{"formula": "4H-SiC", "case": "Sc_Si-O_i pair, 4H polytype, charge +1, spin 1, on the quasi-cubic site of Si, about C1 symmetry, nucleus: C with 3 Si at 1.85 to 1.88 Å and 1 Sc at 2.13 Å, 3.68 Å from the atom with the most spin", "xc": "r2SCAN on HSE06 geometries", "remark": "the ground state is unsure; in a test radical the isotropic part was over 25% off the all-electron value", "isotropic ¹³C hyperfine coupling constant [MHz]": 35.6, "dipolar ¹³C hyperfine coupling constant T (A∥ = a_iso + 2T) [MHz]": 21.6}